Simulation summary

BaPb3 in R-3m, biaxially strained by +0.8% in the (0001) plane by optB88-vdW => density of states N(E) averaged over approximately E_F ± 0.4 eV 0.533 states/eV per atom, ΔE vs. the undeformed cell 0.777 meV/atom, mean in-plane normal stress in the tension-positive convention 0.407 GPa
Kr in P63/mmc, +2% uniaxial strain along [1-100], other dimensions held by r2SCAN => CBM effective mass 0.53 m0; vs experiment: unstrained Kr (solid, Fm-3m): electron mass 0.5 m_e (from Wannier series of methyl iodide impurity, impurity absorption spectra)
BaSn2Te3 in P-3m1, P3m1 order with 17% unlike pairs by PET-OMAD-S (machine-learned potential) => ΔE_f -0.7 eV/atom
SnBi2ZrO6 in R3 by HLE16 => calculated E_g (direct) 2.972 eV
Au9CuAg2 in Cmmm by r2SCAN+rVV10 => calculated band-gap energy 0.0 eV
ZnCu2Al2Se6 in P1 by PET-OMat-S (machine-learned potential) => bulk modulus B 38 GPa
Sc2RuCu in Fm-3m by PBEsol => ΔE_f -0.4 eV/atom
Pb3MgSnSe5 in R-3m, ordered, space group R-3m, 0% unlike pairs by r2SCAN => mass per unit volume 7.074 g/cm3, mean NN distance 2.989 Å, unit cell dimension a 4.234 Å, unit-cell parameter c 105.2 Å